the reaction Ru(CH3)Cp(CO)2* + H* → Ru(CH3)(CO)2* + CpH* on Ru(0001); harmonic transition-state theory on RPBE//rev-vdW-DF2 (remark: a ligand is bound by another atom than usual; only an estimate, as no saddle converged); log10 of the reverse rate coefficient in s⁻¹ per surface site at 300 °C, for unit coverages of the reacting species: 2.9
amorphous mixed oxide of indium, gallium and zinc in the atomic proportions 10:1:1, In atom (bonded to 6 O; 2.76 Å from the defect) at interstitial H (charge -1; as a hydroxyl; nearest metals In at 2.6 Å, In at 2.6 Å, In at 2.7 Å, In at 2.8 Å and In at 3.1 Å); LAK on r²SCAN geometries (remark: such values missed their lab check, which had only other elements; a learned potential made the glass; it may ionize in a larger cell; metals trap two of the electrons, and in HSE06 such forms are almost never as stable as charge +1); ¹¹⁵In NQCC (C_Q): -102 MHz
SrF2(111), reaction Sr(OCH3)* + F* + Si(CH3)3(OCH3)(g) → Sr(OCH3)2* + SiF(CH3)3(g) at a top Sr atom (originally bonded to 7 F), 1.29 nm² cell; ωB97M-V//r²SCAN+rVV10 (remark: not checked against measurements); ligand uptake energy (negative = exothermic): 0.35 eV
tetragonal dititanium nitride in #136, vacancy-assisted scandium migration, substituting for Ti, as a complex with a vacant Ti site; RPBE on r²SCAN geometries (remark: the same calculation in r2SCAN missed its lab check); diffusion activation energy at constant vacancy concentration: 2.16 eV
reaction Rh(acac)(cod)* → Rh(cyclo[CCH2CH2CHCHCH2CH2CH])(acac)* + H* on Rh(211) precovered with 7.9 O per nm², 1.78 nm² cell, acac: acetylacetonate, cod: 1,5-cyclooctadiene; RPBE//rev-vdW-DF2 (remark: the surface itself rearranges; the clean surface was searched harder than the layer; it binds differently on the clean surface); ΔΔE_TS (covered − clean, each vs. gas phase): 1.75 eV
hydroxylated monoclinic HfO2(-111), with 2.3 terminal OH and 2.3 bridging OH per nm², reaction O-H* + O-Ti(OiPr)3* → (O)2Ti(OiPr)2* + iPrOH (later ligand exchange; following O-H* + Ti(OiPr)4 → O-Ti(OiPr)3* + iPrOH; the grafted Ti is bonded to two O of the surface), 1.31 nm² cell; r²SCAN+rVV10; Bader atomic charge Q(H) of the reacting atom in the transition-state structure: 0.64 e; Bader atomic charge Q(Ti) of the reacting atom in the transition-state structure: 2.26 e
aqueous conversion of [Ce(C3H6NO2)(H2O)6]²⁺ (distorted dodecahedral, doublet, ligand bound by 2 carboxyl O) to [Ce(C3H6NO2)(H2O)7]²⁺ (capped square antiprismatic, doublet, ligand bound by 2 carboxyl O), balanced by liquid water; ligand, in any protonation state: β-alaninate; LC-ωPBE-D3(BJ)/SMD//B3LYP-D4 with no outer waters (remark: not checked against measurements); standard Gibbs free energy change at 25 °C: 6.1 kJ/mol
O-deficient orthorhombic Pca2_1 ZrO2 with uncompensated vacancies on 1.56% of the O sites, (001) film, 0% biaxial strain, Zr32O63 supercell, uniform polarization reversal via the tetragonal phase; r²SCAN+rVV10 (remark: not checked against measurements); polarisation switching barrier: 43.1 meV per formula unit; energy of the switched state relative to the initial state, with the dopant sites unchanged: 0.1 meV per formula unit; spontaneous polarization P_s (half the switched charge along c): 54.7 μC/cm²
borosilicate glass (Si30B8O72 model, Si:B = 15:4), reaction B-O + H2 → B-H + H-O of one molecule with one B-O bond, for cleavage of one typical 1.36 Å bond between the B under attack (bound to 3 O) and the departing O (bound to 1 B and 1 Si, bond angle 125°); r²SCAN+rVV10 (remark: the glass is a bond-switching model; the attacked bond doesn't fully break); zero-point energy correction to the transition-state energy relative to the free gas and the empty glass: 0.15 eV; ZPE-corrected minus uncorrected reaction energy (both measured from the free gas and the empty glass): 0.28 eV
α-alumina in #167, germanium-on-aluminum substitution (Ge_{Al}), total magnetic moment 1 μB for q = 0 and 0 μB for q = -1; r²SCAN (remark: one charge is never the lowest (negative U); such values missed their lab check); E(q = 0, R_eq of q = -1) − E(q = 0, R_eq of q = 0): 1.59 eV; S_HR in charge state 0, from the geometry of charge state -1: 28; ħω_eff, charge state q = 0, along the 0/-1 configuration coordinate: 50 meV; E(q = -1, R_eq of q = 0) − E(q = -1, R_eq of q = -1): 1.71 eV; S_HR in charge state -1, from the geometry of charge state 0: 30; ħω_eff, charge state q = -1, along the 0/-1 configuration coordinate: 50 meV
reaction Ni(tmeda)Cl2* → Ni(CH3N(CH3)CH2CHN(CH3)CH3)Cl2* + H* on Al/Ni-terminated NiAl(110) precovered with 11.0 H per nm², 1.64 nm² cell, tmeda: tetramethylethylenediamine; harmonic transition-state theory on optB88-vdW//rev-vdW-DF2 (remark: the same calculation in rev-vdW-DF2 missed its lab check on clean surfaces' barriers; the surface itself rearranges; may be too fast, as any rise to the separated fragments isn't counted); log10 of the forward rate constant in s⁻¹ at 200 °C: -14.4; log10 of the forward rate constant in s⁻¹ at 300 °C: -9.6; log10 of the forward rate constant in s⁻¹ at 400 °C: -6.3; log10 of the reactive sticking probability at 300 °C, assuming no blocking by the layer: -9.0
(101) face of α-cristobalite (SiO2) bearing 4.9 single silanols (≡Si–OH) per square nanometre, reaction O-Zr(NEtMe)2(OH)* + H2O → O-Zr(NEtMe)(OH)2* + HNEtMe (co-reactant's ligand exchange; following O-H* + Zr(NEtMe)4 → O-Zr(NEtMe)3* + HNEtMe and then O-Zr(NEtMe)3* + H2O → O-Zr(NEtMe)2(OH)* + HNEtMe; the grafted Zr is bonded to one O and one OH of the surface), cell area 1.63 nm²; HSE06-D3(BJ)//r²SCAN+rVV10 with a ωB97M-V cluster correction (remark: r2SCAN+rVV10 missed its lab check on barriers); intrinsic activation energy (adsorbed state to transition state): 0.39 eV; transition-state energy relative to the separated reactants: -0.42 eV; reverse activation energy relative to the adsorbed products: 1.21 eV; overall energy barrier including desorption (largest rise from any state to a subsequent one): 0.87 eV
single Nb adatom at an A step (with a square microfacet) of Os(0001); transition-state theory on PBEsol with r²SCAN+rVV10's prefactor (remark: the same calculation in r2SCAN+rVV10 missed its lab check on barriers); rate constant k(25 °C) per path for descent of the step by hopping: 2.6e-06 s⁻¹; rate constant k(100 °C) per path for descent of the step by hopping: 0.011 s⁻¹; rate constant k(250 °C) per path for descent of the step by hopping: 150 s⁻¹; rate constant k(400 °C) per path for descent of the step by hopping: 30000 s⁻¹
CoCl2(10-14) with a single CoCl2 unit added, reaction Co* + CH3CN(g) → Co(CH3CN)* at the added Co atom (originally bonded to 4 Cl), 1.49 nm² supercell; RPBE//r²SCAN+rVV10 (remark: not checked against measurements; its electronic state is in doubt); ligand uptake energy (negative = exothermic): -0.87 eV
hexagonal La2O3 in P-3m1, Sc on La's site, charge -1, spin 1/2, about Cs symmetry, nucleus: La with 7 O at 2.34 to 2.84 Å, with the most spin; r²SCAN on HSE06 geometries (remark: the cell is far too small for this state); Voronoi atomic spin population ρ: 0.090 electrons
Ti_Al in the Ru(0001)/a-Al2O3/Ru(0001) stack, interface 1, 2.3 Å from the electrode's outermost plane, site bonded to 3 O and 2 Ru, 10.5×10¹³ /cm²; HSE06 (remark: one site in one model; run without spin); number of electrons donated to the metal gate by the defect, Bader partitioning: 0.13; titanium Bader charge: 1.95 e